DFT results

r2SCAN+rVV10 predicts that Y,Cl-codoped t-ZrO₂ (P42/nmc) with 3.12% Y on the cation sublattice and 1.56% Cl on the anion sublattice (stress-free, one quasi-random Zr31YO63Cl cell) has an effective CN of Cl of 3.5 and a mean bond length around Cl of 2.531 Å.